Simulation summary

compound & space group & case & method & remark & result \\
\hline
trigonal ThHf$_{2}$N$_{3}$ & P$\bar{3}$m1, no. 164 & - & r²SCAN & - & total magnetic moment per atom 0.0 μ_B/atom \\
monoclinic Co$_{2}$As$_{2}$O$_{7}$ & P2$_{1}$/c, no. 14 & neutral O vacancy, O-rich chemical potentials & r2SCAN+U & - & E$_{f}$ 2.3 eV \\
monoclinic Na$_{3}$GdI$_{2}$Br$_{4}$ & P2$_{1}$/c, no. 14 & (101) slab & r²SCAN & - & E$_{surf}$ 0.2 J m-2 \\
Ga8Te12Se3 & C2/c & - & r2SCAN+rVV10 & - & total magnetic moment per atom 0.0 μ_B/atom \\
orthorhombic ordered GeTe$_{0.25}$Se$_{0.75}$ & Pmn2$_{1}$, no. 31 & Na-on-Ge substitution & the study of a defect (r2SCAN+rVV10, against HSE06's band edges) & - & defect formation enthalpy at mid-gap E$_{F}$ under the growth conditions most favourable to the defect -0.36 eV; ΔH$_{f}$ of the defect at E$_{F}$ = E$_{VBM}$ + E$_{g}$/2 on its energetically preferred site, in its most favorable growth limit -0.41 eV \\
rhombohedral SrAl$_{2}$As$_{2}$O$_{7}$ & R32, no. 155 & - & r²SCAN & - & total magnetic moment per atom 0.0 μ_B/atom \\
κ-Hf$_{9}$Mo$_{4}$B & - & (21$\bar{3}$1) slab & r²SCAN & - & E$_{surf}$ 2.4 J m-2 \\
cubic Bi$_{13}$O$_{20}$ & I23, no. 197 & (301) slab & RPBE & relaxed again to a volume 10% larger than its try's & *OH adsorption energy ΔE from RPBE 0.87 eV; *OOH adsorption energy ΔE from RPBE 4.07 eV; E$_{ads}$(OH) − E$_{ads}$(OOH) (RPBE) -3.193 eV \\
half-Heusler YNiSb & - & - & r2SCANh & - & calculated E$_{g}$ 0.7 eV \\
Rb24La7VSb16O48 & P-3m1 & - & r²SCAN & the magnetic order is undecided & maximum on-site magnetic moment 1.62 Bohr magnetons; magnetisation μ$_{0M}$ 0.01 T \\
ThTaC2 & R-3m & no spin & r²SCAN & - & V/N 14 Å3/atom \\
tetragonal LaPt$_{2}$Al$_{2}$ & I4/mmm, no. 139 & (112) slab & r²SCAN & - & E$_{vac}$ − E$_{F}$ 3.9 eV \\